First-principles data

Ru4NiPd3Si4 (I-42m) was studied in PET-OMat-S (machine-learned potential), where its E_form equals -0.3 eV/atom.

Zr2PdGe (P4/mmm) was studied in HSE06 (remark: doubtful: it includes the strain energy of another functional's geometry), where its E_form equals -0.6 eV/atom.

Y2Ir2Zn (Immm) was studied in TPSS (remark: doubtful: it includes the strain energy of another functional's geometry), where its E_form equals -0.7 eV/atom.

Within r²SCAN, ordered V2In0.5Ga0.5C (P-6m2) is found to have an E_form of -0.5 eV/atom.

Within HSE06, CsZnSb (P63/mmc) is found to have an E_form of -0.5 eV/atom.

Within PET-OMAD-S+D3(BJ) (machine-learned potential), Ag2HgSnS3Se (Cm) is found to have an E_form of -0.2 eV/atom.

Li2SrGeS4 (I-42m) was studied in OFR2, where its E_form equals -1.4 eV/atom.

Sr2Ir2GaGe (P4mm) was studied in r²SCAN, where its E_form equals -0.6 eV/atom.

Cs2Rb2BeAs2 (R-3m) was studied in GGA-PBEsol, where its E_form equals -0.4 eV/atom.

HfAuCd2 (F-43m) was studied in GGA-PBEsol, where its E_form equals -0.2 eV/atom.

Within GGA-PBEsol, Ba4Si3O10 (I4/mmm) is found to have an E_form of -2.7 eV/atom.

Within OFR2, InAl2P2Sb (Cm) (remark: doubtful: it includes the strain energy of another functional's geometry) is found to have an E_form of -0.3 eV/atom.

La3Zn2Sn2 (Immm) was studied in HSE06, where its E_form equals -0.7 eV/atom.

Rb2KTlCl4 (P2/m) was studied in r²SCAN, where its E_form equals -2.0 eV/atom.

Within rSCAN, ordered Ta4Al0.5Ga0.5Ge (P422) (remark: doubtful: it includes the strain energy of another functional's geometry) is found to have an E_form of -0.3 eV/atom.

Ba2ScAsO6 (Fm-3m) was studied in r²SCAN, where its E_form equals -2.9 eV/atom.